{"formula": "CaI2", "sg": "P-3m1", "xc": "r2SCAN+rVV10", "mean vibrational wavenumber of the Ca sublattice [cm-1]": 165, "mean vibrational wavenumber of the I sublattice [cm-1]": 72}
{"formula": "Li4Be3(PO4)3Br sodalite", "xc": "r2SCAN", "mean vibrational wavenumber of the Li sublattice [cm-1]": 375, "mean vibrational wavenumber of the Be sublattice [cm-1]": 681, "mean vibrational wavenumber of the P sublattice [cm-1]": 661, "mean vibrational wavenumber of the O sublattice [cm-1]": 551, "mean vibrational wavenumber of the Br sublattice [cm-1]": 87}
{"formula": "BaMg2V2O8", "sg": "R-3", "xc": "r2SCAN", "mean vibrational wavenumber of the Ba sublattice [cm-1]": 80, "mean vibrational wavenumber of the Mg sublattice [cm-1]": 320, "mean vibrational wavenumber of the V sublattice [cm-1]": 424, "mean vibrational wavenumber of the O sublattice [cm-1]": 444}
{"formula": "K3VO(CO3)(O2)2", "sg": "Cm", "xc": "r2SCAN", "mean vibrational wavenumber of the K sublattice [cm-1]": 126, "mean vibrational wavenumber of the V sublattice [cm-1]": 398, "mean vibrational wavenumber of the C sublattice [cm-1]": 1000, "mean vibrational wavenumber of the O sublattice [cm-1]": 449}
{"formula": "CdIn4P4S", "sg": "R3m", "xc": "r2SCAN+rVV10", "mean vibrational wavenumber of the Cd sublattice [cm-1]": 96, "mean vibrational wavenumber of the In sublattice [cm-1]": 123, "mean vibrational wavenumber of the P sublattice [cm-1]": 292, "mean vibrational wavenumber of the S sublattice [cm-1]": 241}
{"formula": "BiMnS2Br", "sg": "C2/m", "xc": "r2SCAN", "mean vibrational wavenumber of the Bi sublattice [cm-1]": 75, "mean vibrational wavenumber of the Mn sublattice [cm-1]": 129, "mean vibrational wavenumber of the S sublattice [cm-1]": 225, "mean vibrational wavenumber of the Br sublattice [cm-1]": 98}
{"formula": "Ba3Al2S6", "sg": "C2/c", "xc": "r2SCAN+rVV10", "mean vibrational wavenumber of the Ba sublattice [cm-1]": 83, "mean vibrational wavenumber of the Al sublattice [cm-1]": 336, "mean vibrational wavenumber of the S sublattice [cm-1]": 222}
{"formula": "MgRu2O6", "sg": "P42/mnm", "xc": "r2SCAN", "mean vibrational wavenumber of the Mg sublattice [cm-1]": 319, "mean vibrational wavenumber of the Ru sublattice [cm-1]": 259, "mean vibrational wavenumber of the O sublattice [cm-1]": 461}
{"formula": "CdBeTe2", "sg": "Cm", "xc": "r2SCAN+rVV10", "mean vibrational wavenumber of the Cd sublattice [cm-1]": 101, "mean vibrational wavenumber of the Be sublattice [cm-1]": 402, "mean vibrational wavenumber of the Te sublattice [cm-1]": 113}
{"formula": "wollastonite (monocalcium silicate)", "sg": "P-1", "xc": "r2SCAN", "mean vibrational wavenumber of the Ca sublattice [cm-1]": 227, "mean vibrational wavenumber of the Si sublattice [cm-1]": 593, "mean vibrational wavenumber of the O sublattice [cm-1]": 490}
{"formula": "Cr3Si", "sg": "Pm-3n", "xc": "r2SCAN", "mean vibrational wavenumber of the Cr sublattice [cm-1]": 265, "mean vibrational wavenumber of the Si sublattice [cm-1]": 353}
{"formula": "BaIn2Te4", "sg": "Cccm", "xc": "r2SCAN+rVV10", "mean vibrational wavenumber of the Ba sublattice [cm-1]": 74, "mean vibrational wavenumber of the In sublattice [cm-1]": 115, "mean vibrational wavenumber of the Te sublattice [cm-1]": 95}
{"formula": "RbSmO2", "sg": "R-3m", "xc": "r2SCAN", "mean vibrational wavenumber of the Rb sublattice [cm-1]": 93, "mean vibrational wavenumber of the Sm sublattice [cm-1]": 138, "mean vibrational wavenumber of the O sublattice [cm-1]": 338}
{"formula": "K3Ho(PO4)2", "sg": "P21/m", "xc": "r2SCAN", "mean vibrational wavenumber of the K sublattice [cm-1]": 144, "mean vibrational wavenumber of the Ho sublattice [cm-1]": 129, "mean vibrational wavenumber of the P sublattice [cm-1]": 645, "mean vibrational wavenumber of the O sublattice [cm-1]": 484}
{"formula": "Ca2ZrS4", "sg": "Pbam", "xc": "r2SCAN", "mean vibrational wavenumber of the Ca sublattice [cm-1]": 173, "mean vibrational wavenumber of the Zr sublattice [cm-1]": 143, "mean vibrational wavenumber of the S sublattice [cm-1]": 229}
{"formula": "Cu2InAlSe2S2", "sg": "P1", "xc": "r2SCAN", "mean vibrational wavenumber of the Cu sublattice [cm-1]": 111, "mean vibrational wavenumber of the In sublattice [cm-1]": 124, "mean vibrational wavenumber of the Al sublattice [cm-1]": 313, "mean vibrational wavenumber of the Se sublattice [cm-1]": 159, "mean vibrational wavenumber of the S sublattice [cm-1]": 270}
{"formula": "La2PdO4", "sg": "P4/ncc", "xc": "r2SCAN", "mean vibrational wavenumber of the La sublattice [cm-1]": 132, "mean vibrational wavenumber of the Pd sublattice [cm-1]": 178, "mean vibrational wavenumber of the O sublattice [cm-1]": 375}
{"formula": "BaSiO3", "sg": "C2/c", "xc": "r2SCAN", "mean vibrational wavenumber of the Ba sublattice [cm-1]": 104, "mean vibrational wavenumber of the Si sublattice [cm-1]": 584, "mean vibrational wavenumber of the O sublattice [cm-1]": 467}
{"formula": "La2HfO5", "sg": "Cmcm", "xc": "r2SCAN", "mean vibrational wavenumber of the La sublattice [cm-1]": 149, "mean vibrational wavenumber of the Hf sublattice [cm-1]": 152, "mean vibrational wavenumber of the O sublattice [cm-1]": 377}
{"formula": "AgAlP2S6", "sg": "Fdd2", "xc": "r2SCAN", "mean vibrational wavenumber of the Ag sublattice [cm-1]": 45, "mean vibrational wavenumber of the Al sublattice [cm-1]": 269, "mean vibrational wavenumber of the P sublattice [cm-1]": 413, "mean vibrational wavenumber of the S sublattice [cm-1]": 249}
{"formula": "BaNbO2N", "sg": "P4mm", "xc": "r2SCAN", "mean vibrational wavenumber of the Ba sublattice [cm-1]": 107, "mean vibrational wavenumber of the Nb sublattice [cm-1]": 248, "mean vibrational wavenumber of the O sublattice [cm-1]": 379, "mean vibrational wavenumber of the N sublattice [cm-1]": 489}
{"formula": "Li6CuB4O10", "sg": "P-1", "xc": "r2SCAN", "mean vibrational wavenumber of the Li sublattice [cm-1]": 414, "mean vibrational wavenumber of the Cu sublattice [cm-1]": 211, "mean vibrational wavenumber of the B sublattice [cm-1]": 905, "mean vibrational wavenumber of the O sublattice [cm-1]": 508}
{"formula": "Mg2TiSnO6", "sg": "R3", "xc": "r2SCAN", "mean vibrational wavenumber of the Mg sublattice [cm-1]": 330, "mean vibrational wavenumber of the Ti sublattice [cm-1]": 320, "mean vibrational wavenumber of the Sn sublattice [cm-1]": 210, "mean vibrational wavenumber of the O sublattice [cm-1]": 452}
{"formula": "SrBi2Nb2O9", "sg": "Cmc21", "xc": "r2SCAN", "mean vibrational wavenumber of the Sr sublattice [cm-1]": 144, "mean vibrational wavenumber of the Bi sublattice [cm-1]": 98, "mean vibrational wavenumber of the Nb sublattice [cm-1]": 254, "mean vibrational wavenumber of the O sublattice [cm-1]": 395}
{"formula": "MgV8O20", "sg": "Pm", "xc": "r2SCAN+U+rVV10", "⟨ω_ph⟩ [cm-1]": 415, "Debye temp. (from avg. phonon frequency) [K]": 797, "max. phononic bandgap width [cm-1]": 91, "energy of zero-point lattice vibrations [meV/atom]": 77.2, "isochoric specific heat capacity (298 K) [J/g·K]": 0.688}
{"formula": "AgCuPdF6", "sg": "P42nm", "xc": "r2SCAN", "⟨ω_ph⟩ [cm-1]": 223, "Debye temp. (from avg. phonon frequency) [K]": 428, "max. phononic bandgap width [cm-1]": 8, "energy of zero-point lattice vibrations [meV/atom]": 41.5, "isochoric specific heat capacity (298 K) [J/g·K]": 0.511}
{"formula": "potassium closo-hexaborate", "sg": "Fm-3m", "xc": "r2SCAN", "mean vibrational wavenumber of the K sublattice [cm-1]": 105, "mean vibrational wavenumber of the B sublattice [cm-1]": 672, "mean vibrational wavenumber of the H sublattice [cm-1]": 1300}
{"formula": "MgGa2GeN4", "sg": "I-42m", "xc": "r2SCAN", "mean vibrational wavenumber of the Mg sublattice [cm-1]": 353, "mean vibrational wavenumber of the Ga sublattice [cm-1]": 237, "mean vibrational wavenumber of the Ge sublattice [cm-1]": 283, "mean vibrational wavenumber of the N sublattice [cm-1]": 591}
{"formula": "ordered Hf0.25Ti0.75N", "sg": "Pm-3m", "xc": "r2SCAN", "mean vibrational wavenumber of the Hf sublattice [cm-1]": 163, "mean vibrational wavenumber of the Ti sublattice [cm-1]": 226, "mean vibrational wavenumber of the N sublattice [cm-1]": 517}
{"formula": "Ag2FeScO4", "sg": "P-3m1", "xc": "r2SCAN+U", "mean vibrational wavenumber of the Ag sublattice [cm-1]": 112, "mean vibrational wavenumber of the Fe sublattice [cm-1]": 222, "mean vibrational wavenumber of the Sc sublattice [cm-1]": 291, "mean vibrational wavenumber of the O sublattice [cm-1]": 431}
{"formula": "SmBi2O4Cl", "sg": "P4/mmm", "xc": "r2SCAN", "mean vibrational wavenumber of the Sm sublattice [cm-1]": 138, "mean vibrational wavenumber of the Bi sublattice [cm-1]": 113, "mean vibrational wavenumber of the O sublattice [cm-1]": 390, "mean vibrational wavenumber of the Cl sublattice [cm-1]": 112}
{"formula": "dolomite-type SrMg(CO3)2", "xc": "r2SCAN", "mean vibrational wavenumber of the Sr sublattice [cm-1]": 121, "mean vibrational wavenumber of the Mg sublattice [cm-1]": 320, "mean vibrational wavenumber of the C sublattice [cm-1]": 1021, "mean vibrational wavenumber of the O sublattice [cm-1]": 512}